Computed values

## low quartz (SiO$_{2}$), Fe$_{Si}$ defect
the study of a defect (r²SCAN, against HSE06's band edges) results
energy of formation of the defect with the Fermi energy at the gap centre, in the growth limit that favours it: 1.32 eV

## Ni(ClO$_{4}$)$_{2}$ (space group R$\bar{3}$, rhombohedral), scheme: MBD-FI, parts: layers
HSE06 without dispersion (on r²SCAN+U+rVV10's structures) results
exfoliation energy E$_{exf}$ at the HSE06 level with no vdW term: -5.3 meV Å⁻²

## Ir$_{2}$Sn$_{3}$ (space group P6$_{3}$/mmc, hexagonal)
r2SCAN results
rigidity modulus: 54 GPa
tensile modulus: 145 GPa

## ErSeI (space group Pmmn, orthorhombic)
r²SCAN+D4 results
rigidity modulus: 15 GPa
tensile modulus: 35 GPa